Computed values

amorphous carbon-doped silicon oxide (SiCOH) with a methyl/Si molar ratio of unity (represented by Si₂₂C₂₂O₃₃H₆₆), reaction Si-CH3 + CH3OH → Si-OCH3 + CH4 of one molecule with one Si-CH3 bond, for one representative 1.84 Å Si–C bond, attacked Si coordinated by 3 O and 1 C, leaving C by 3 H and 1 Si, at 110°, 111° and 113° to the breaking bond by PBE0-D3(BJ) on r²SCAN+rVV10 geometries (remark: the same calculation in r2SCAN+rVV10 missed its lab check on reaction energies; the glass is a bond-switching model) => reaction energy (from the free gas and the empty glass, with the by-product removed to the gas, negative if favourable) -1.15 eV
O-precovered Ru(0001) (0.25 ML, hcp sites, 2×2), Br atom (bonded to 3 Ru of the surface) of reacted TiBr4 (split into Br3Ti (on O and Ru) and Br (on Ru)), surface concentration Γ = 0.99 nm⁻² by RPBE ΔSCF on r²SCAN+rVV10 geometries (remark: not checked against measurements; other products may be lower) => core-level Br 3d5/2 binding-energy shift (relative to Br bonded to Ti in gaseous TiBr4, after adding the adsorbate-free surface's work function) -1.68 eV
elementary step AlH(CH₃)₂F* → AlH(CH₃)F* + CH₃* on RuAl(110) with mixed Al/Ru termination by RPBE//rev-vdW-DF2 (remark: this method puts whole depositions too far uphill) => reaction energy (each species adsorbed separately) -0.83 eV
a-InZnO (In:Zn = 1:5), Zn atom (neighbours O at 1.94, 2.00 and 2.02 Å; H at 1.61 Å; nearest metal In at 2.85 Å; 1.61 Å from the defect) at an O vacancy with one H 4.0 Å away (charge -1; as H on metal; the missing O was bonded to 4 Zn; the metals nearest to the vacant site are In at 1.9 Å, Zn at 2.0 Å, Zn at 2.0 Å, Zn at 2.0 Å and In at 3.2 Å) by LAK on r²SCAN geometries (remark: such values missed their lab check; a learned potential made the glass; it may ionize in a larger cell; metals trap two of the electrons, and in HSE06 such forms are almost never as stable as charge +1) => quadrupole coupling C_Q of ⁶⁷Zn 11.5 MHz, field-gradient asymmetry η 0.85
amorphous InGaZnO₄ with a surface OH density of 6.9 nm⁻², band of the C-C stretch of CH3 bonded to C (mixed with the O-C stretch of CH bonded to two C and O; the lower in wavenumber of 2 such; one mode per cell) at the reacting site before the step O-AlMe(OiPr)* + H2O → O-Al(OH)(OiPr)* + CH4 (earlier: AlMe2(OiPr) monomer binds at O-H and loses Me as CH4), 1.2 nm² supercell by r²SCAN+rVV10 (remark: one small patch, and a learned potential made the glass) => mean length of the stretching bonds 1.516 Å, Cartesian force constant between the bond's two atoms (along the bond) 18.8 eV/Å², share of the named motion in the band 50 %
C_Si near the nitrided SiO₂/4H-SiC(112̄0) interface, at a depth of 6.8 Å in the 4H-SiC from interface 1, site bound to 4 C by TASK (remark: one site in one model; shallow levels aren't counted) => stable charge across the gap of 4H-SiC 0.00 e
A-lanthanum oxide, Zr–H complex (Zr_La–Hᵢ), charge 0, C1 but nearly Cs symmetry, local vibrational mode: the 2nd highest of 5 by PBEsol at r²SCAN's lattice (remark: the structure may be metastable in r2SCAN) => harmonic wavenumber (70-site cell, one k-point) 907 cm-1
Zn_Al near the a-Al₂O₃/a-InGaZn₄O₇ interface, a-Al₂O₃ side, 1.9 Å from interface 2, site with 5 O nearest neighbors by HSE06 (remark: one site in one model) => net spin moment (charge state 0) 1 μB, length of the Zn atom's shortest bond, to O (charge state 0) 1.938 Å, intrinsic atomic orbital (IAO) charge of the Zn atom (charge state 0) 1.53 e, largest Hirshfeld spin of one atom, on O (charge state 0) 0.53 μB
a-GaZnO (Ga:Zn = 1:2), O atom (neighbours Ga at 1.83 Å (which has 5 O), Zn at 1.92 Å (4 O), Zn at 1.93 Å (3 O); 2.93 Å from the defect) at an O vacancy (charge 0; the missing O was bonded to 1 Ga and 3 Zn; nearest metals Zn at 1.4 Å, Zn at 1.8 Å, Zn at 1.8 Å, Ga at 3.2 Å and Zn at 3.2 Å) by HSE06 ΔSCF on r²SCAN geometries (remark: not checked against measurements; a learned potential made the glass; includes a lasting rearrangement of the glass) => core-level O 1s binding-energy shift (relative to its element's mean in the defect-free film) 0.00 eV
As-vacancy defect near the interface of pseudomorphically strained Al₀.₂₅Ga₀.₇₅As on GaAs(001), at a depth of 7.8 Å in the Al₀.₂₅Ga₀.₇₅As from interface 2, with 1 Al + 3 Ga as nearest neighbors by r²SCAN (remark: one site in one model; the same calculation in HSE06 missed its lab check) => transition level above valence band of GaAs (+1/-1) 0.40 eV
a-InGaZnO (In:Ga:Zn = 1:3:2), Ga atom (bonded to 4 O; 3.11 Å from the defect) at interstitial H (charge +1; as a hydroxyl; nearest metals Ga at 2.3 Å, Ga at 2.4 Å, Zn at 2.5 Å, Zn at 2.9 Å and Ga at 3.1 Å) by HSE06 on r²SCAN geometries (remark: such values missed their lab check; a learned potential made the glass; includes a lasting rearrangement of the glass) => quadrupole coupling C_Q of ⁷¹Ga 11.5 MHz
second transition state in the aqueous cleavage of the Si-O bond of Si(NH2)2(OH)-OSiH3 (a cluster model of silicon oxynitride) by HF with H3PO4, 3 further explicit waters, etchant at 1 mol/L, its parts already together, associative path; at this point: H transfer by ωB97M-V/SMD//B3LYP-D4 => Si-O Wiberg bond order (bond to the leaving group) 0.71, intrinsic atomic orbital charge on the central Si 1.88 e, intrinsic atomic orbital charge on the leaving O -1.02 e